formula & system & method & remark & lattice parameter a [Å] & lattice parameter b [Å] & c-axis lattice constant [Å] & volume per f.u. [Å3] & mean bridging-anion bond angle between neighbouring octahedra [deg] & max. cell-angle deviation from 90° [deg] \\
\hline
Ba-doped SrTiO₃ perovskite (1 Ba replacing Sr per 4 f.u.) & (111) film at +2% biaxial strain, space group Pm, pseudocubic axes a ≤ b ≤ c & r2SCAN+rVV10 & not checked against measurements; for one orientation of the dopants & 3.962 & 3.969 & 3.969 & 62.36 & 172.4 & 1.1 \\